First-principles data

When MoSeS on HfS2 is calculated with HSE06 with r2SCAN's spin-orbit shift, the calculated energy gap of HfS2 is 2.007 eV and the calculated energy gap of MoSeS is 1.938 eV.
We ran r2SCAN+rVV10 on Rh (001) bonded to CaTiO3 (001) (orthorhombic perovskite type) and found that its interfacial separation is 1.95 Å.